Q: What does HSE06 give for HgBH5 (C2/c, #15)?
A: The avg. NN distance at the Hg site (2 neighbors) is 1.799 angstrom.